DFT results

Calculations on germanium replacing gallium neighboring lithium replacing gallium (Ge_Ga–Li_Ga) in wurtzite GaN (most stable geometry for each charge state) with HSE06 (remark: not checked against measurements) yield an E_f(strained) − E_f(unstrained) for q = +1 at EF = E_VBM, hydrostatic ΔV/V0 = -1.5% of 39 meV, an E_f(strained) − E_f(unstrained) for q = +1 at EF = E_VBM, hydrostatic ΔV/V0 = +1.5% of -49 meV, a change in defect formation energy at -2% biaxial strain in the (001) plane for charge state +1, with the Fermi level at the VBM of 165 meV, a change in defect formation energy at +2% biaxial strain in the (001) plane for charge state +1, with the Fermi level at the VBM of -100 meV, a strain-induced shift in formation energy for the lowest-energy defect orientation, uniaxial stress along [100], -1% strain, q = +1, EF = E_VBM of 42 meV and a strain-induced shift in formation energy for the lowest-energy defect orientation, uniaxial stress along [100], +1% strain, q = +1, EF = E_VBM of -17 meV.